DFT results

| formula | space group | case | method | result |
|---|---|---|---|---|
| WTiC2 | R3m | - | r²SCAN | lowest zone-centre optic mode frequency (negative when imaginary) 202.7 1/cm |
| AlBaSiN3 | P21 | - | r²SCAN | lowest zone-centre optic mode frequency (negative when imaginary) 113.2 1/cm |
| SnSr6O8 | Fm-3m | - | PET-OMAD-S (machine-learned potential) | lowest zone-centre optic mode frequency (negative when imaginary) 70.61 1/cm; direction-averaged lattice contribution to the thermal conductivity at 300 K 4.605 W/m-K; isotopically pure lattice thermal conductivity κ_pure at 300 K, averaged over x, y and z 4.621 W/m-K |
| InGa3Sb2As2 | Amm2 | - | r²SCAN | lowest zone-centre optic mode frequency (negative when imaginary) 38.39 1/cm |
| BaO | P63mc | using the PbO cell parameters | LDA | lowest zone-centre optic mode frequency (negative when imaginary) 33.01 1/cm |
| Cu2ZnSiSe2Te2 | Fmm2 | +2% uniaxial strain along [001] | r²SCAN | lowest zone-centre optic mode frequency (negative when imaginary) 58.54 1/cm |
| β-V2N | - | - | PBEsol | lowest zone-centre optic mode frequency (negative when imaginary) 204.2 1/cm |
| WBa2O5 | Pnma | +2% axial strain in the [001] direction | PBEsol | lowest zone-centre optic mode frequency (negative when imaginary) 44.91 1/cm; ⟨ε∞⟩ 4.629; orientationally averaged refractive index in the long-wavelength limit 2.151 |